Calculated properties

Q: What does r²SCAN+rVV10 give for one H2O molecule in amorphous ZrSiO4 (remark: not checked against measurements; a learned potential made the glass; for the intact gas, which may also react with the glass; in some cells one of the path's saddles is unconfirmed, so the barrier may be too low, or a lower path may be missing)?
A: The median permeation barrier over 5 cells (highest point on the lowest-barrier path through the glass, relative to the free gas) is 0.47 eV, the permeation barrier including zero-point energy, from the gas phase to the top of the easiest path through the glass (median over 5 cells) is 0.59 eV, the activation energy for diffusion, from the most stable site to the top of the easiest path through the glass (median of 5 cells) is 1.61 eV and the diffusion barrier height ΔE‡ + ΔZPE (highest point of the easiest path through the glass minus the lowest site, median of 5 cells) is 1.63 eV.

Task: estimate the r2SCAN meta-GGA result for GaAlAs2 (space group P-4m2) in which Se replaces 3.12% of the As atoms (6.8×10²⁰ cm⁻³) (ordered alloy, periodic array of neutral dopants, at the undoped r2SCAN lattice, no spin-orbit coupling) (remark: the same calculation in HSE06 missed its lab check).
Answer: conductivity effective mass along c (pristine host, rigid-band model, same electron density) 0.387 mₑ and basal-plane (⊥ c) electron conductivity mass of the pristine host under equivalent rigid-band n-type doping 0.306 mₑ

Q: What does HISS give for a Si dangling bond (backed by two Si and one Ge, a centre of the Pb family) near the interface of Si0.5Ge0.5(001)/SiO2 interface with Si0.5Ge0.5 pseudomorphically strained to Si (0.9 Å into the Si0.5Ge0.5 from interface 1, total charge 0, reaction: Si• + NH3 → Si-NH2 + H) (remark: one path at one site in one model; the bonds that change differ from those named; the released atom ends up bonded, not free; may include a change elsewhere in the stack; the products have a lower arrangement; not checked against measurements)?
A: The barrier height for the reverse reaction is 0.80 eV.

Task: estimate the r²SCAN+rVV10 + harmonic transition-state theory on rescaled rev-vdW-DF2 geometries and vibrations result for outward diffusion of H at the Si-terminated hexagonal MoSi2(10-11) surface (1.4 H atoms/nm², from its most stable site up to 2.15 Å deep to that on the surface, no tunneling) (remark: not checked against measurements; almost no barrier, so only a formal rate).
Answer: log₁₀ rate constant (s⁻¹) at 200 °C 13.0, log₁₀ rate constant (s⁻¹) at 300 °C 13.1 and log₁₀ rate constant (s⁻¹) at 400 °C 13.1

Q: What does r²SCAN+rVV10//rev-vdW-DF2 give for Cu(hfac)(cod) adsorbed on Al-terminated θ-CuAl2(001) precovered with 21.9 Cu per nm² (1.83 nm² cell, cod: 1,5-cyclooctadiene, hfac: hexafluoroacetylacetonate) (remark: the same calculation in rev-vdW-DF2 missed its lab check on clean surfaces; the surface itself rearranges; the layer rearranges into a lower form than its reference; an adsorbed state may be short-lived; it may split as it lands; a bond is so stretched that an adsorbate may be little more than its pieces; the layer is metastable; the clean surface was searched harder than the layer)?
A: The change in adsorption energy relative to the clean surface (positive = weaker binding) is 0.54 eV.

Task: estimate the G0W0@ωB97X-D3(BJ)//ωB97X-D3(BJ) result for gaseous Co(OMe)2 (name: dimethoxocobalt) (remark: not checked against measurements).
Answer: binding energy of occupied level 19, counted from the highest, with levels of like energy grouped 21.9 eV, binding energy of occupied level 20, counted from the highest, with levels of like energy grouped 30.0 eV and binding energy of occupied level 21, counted from the highest, with levels of like energy grouped 30.4 eV

Task: estimate the r2SCAN meta-GGA result for the Si–In complex (Si_Ga–In_Ga) in wurtzite GaN [P63mc] (charge +1, atom: Si with 4 N at 1.76 to 1.79 Å, part of the defect).
Answer: QTAIM atomic charge of Si in the ground state 3.04 e

Q: What does r²SCAN ΔSCF on r²SCAN+rVV10 geometries give for an N atom (bonded to 2 C and Hf; one of 2 alike) of intact adsorbed Hf(NMe2)4 on bare Ge(100), with buckled dimers (p(2×2)) (coverage 0.78 per nm²) (remark: its lab check passed, but had no case like this)?
A: The N 1s core ionization energy (relative to the vacuum level of the surface with no adsorbate, calibrated using one experimental peak) is 403.08 eV.

Q: What does optB88-vdW//rev-vdW-DF2 give for the reaction Ni(CH2CHCH2)(Cp)* → Ni(cyclo[CCHCHCHCH])(CH2CHCH2)* + H* on Ni-terminated δ-Ni2Si(100) (axes b < a < c) precovered with 3.8 Cl per nm² (1.05 nm² cell) (remark: the same calculation in rev-vdW-DF2 missed its lab check on clean surfaces' barriers; the layer rearranges into a higher form than its reference, and a lower one may exist; it binds differently on the clean surface)?
A: The transition-state destabilization relative to the clean surface, both energies referenced to the gas (positive = less stable) is 0.67 eV.

Q: What does r2SCAN meta-GGA give for an In atom (bonded to 6 O; 3.38 Å from the defect) at an O vacancy (charge +2; the missing O was bonded to 1 In, 1 Ga and 1 Zn; nearest metals Ga at 1.9 Å, Zn at 2.1 Å, In at 3.0 Å, In at 3.1 Å and In at 3.4 Å) in amorphous In-Ga-Zn oxide (In:Ga:Zn = 1:2:1) (remark: not checked against measurements; a learned potential made the glass; the structure isn't a minimum in HSE06; includes a lasting rearrangement of the glass; without the cell's charged background, about 0.2 eV higher per unit of positive charge; with the core hole its sign may differ)?
A: The In 1s binding energy shift in the initial-state approximation, relative to the In mean in the pristine film is 0.61 eV and the In 1s binding energy shift without final-state effects, relative to the same atom in the absence of the defect is 0.44 eV.

Q: What does harmonic transition-state theory on rev-vdW-DF2 give for the reaction Ir(EtCp)(chd)* → Ir(chd)* + (EtCp)* on Ir(111) precovered with 3.7 NH per nm² (1.61 nm² cell, chd: 1,3-cyclohexadiene) (remark: this method missed its lab check on clean surfaces' barriers; the layer has a lower arrangement that the search missed; the search may have missed a lower arrangement of the layer; any barrier to entering the layer is left out; DFT didn't follow the whole path; the saddle is mainly another motion than the bond's breaking; may be too fast, as any rise to the separated fragments isn't counted)?
A: The log₁₀ of the reaction probability per gas-surface collision at 300 °C, without blocking by the layer is -6.8.

Q: What does DD-r²SCAN give for the Hf–Cl complex (Hf_Al–Cl_O) in α-Al2O3 (in its lowest form at each charge) (remark: the pair may not be bound; not checked against measurements)?
A: The lowest principal value of the defect elastic dipole, q = +2, Fermi energy at the valence-band maximum (expansion positive) is 27.0 eV, the median eigenvalue of Pij for q = +2 and EF = Ev (positive = lattice expansion) is 34.8 eV and the maximum eigenvalue of the elastic dipole tensor Pij for q = +2 and EF = E_VBM (positive = expansive) is 46.7 eV.

Q: What does r2SCAN meta-GGA give for an In atom (bonded to 5 O; to 6 O without the defect; 3.87 Å from the defect) at interstitial H (charge -1; as H on metal; nearest metals In at 1.7 Å, Zn at 2.2 Å, Ga at 3.0 Å, In at 3.1 Å and In at 3.5 Å) in In-Ga-Zn oxide (amorphous, 10:1:1 metal atomic ratio) (remark: not checked against measurements; a learned potential made the glass; usually not the lowest form at this charge; includes a lasting rearrangement of the glass; without the cell's charged background, about 0.2 eV higher per unit of positive charge; with the core hole its sign may differ)?
A: The In 1s binding energy shift in the initial-state approximation, relative to the In mean in the pristine film is 0.06 eV and the In 1s binding energy shift without final-state effects, relative to the same atom in the absence of the defect is -0.15 eV.

Task: estimate the LAK on r²SCAN geometries result for an O atom (bonded to 1 In, 1 Ga and 1 Zn; 3.77 Å from the defect) at an O vacancy holding two H (charge 0; as two H on metals; the missing O was bonded to 1 In and 3 Zn; nearest metals Zn at 1.8 Å, In at 1.9 Å, Zn at 2.0 Å, Zn at 3.2 Å and Zn at 3.2 Å) in low-density amorphous structure of InGaZnO4 at 4.75 grams per cubic centimetre (remark: such values missed their lab check; a learned potential made the glass; includes a lasting rearrangement of the glass).
Answer: ¹⁷O quadrupolar coupling constant C_Q 3.56 MHz

Task: estimate the ωB97M-V/C-PCM//B3LYP-D4 with no outer waters and a literature proton hydration energy result for the ionization equilibrium Pb(C6H6O7)(H2O)5 ⇄ H⁺ + Pb(C6H5O7)(H2O)2⁻ + 3 H2O in aqueous medium (ligand, in any protonation state: citrate) (remark: the same calculation in ωB97M-V/SMD missed its lab check).
Answer: acid ionization constant (pK_a) at 25 °C 1.0

Task: estimate the DD-PBE0 on HSE06 geometries result for the Zn–Hf complex (Zn_Al–Hf_Al) in wurtzite AlN (charge +1, spin 1/2, about Cs symmetry, nucleus: Zn with 4 N at 1.96 to 2.19 Å, part of the defect, 2.19 Å from the atom with the most spin) (remark: the isotropic part lacks core polarization).
Answer: ⁶⁷Zn isotropic hyperfine interaction A_iso -54.4 MHz and Zn-67 anisotropic HFCC A_dip (A∥ = A_iso + 2A_dip) 9.33 MHz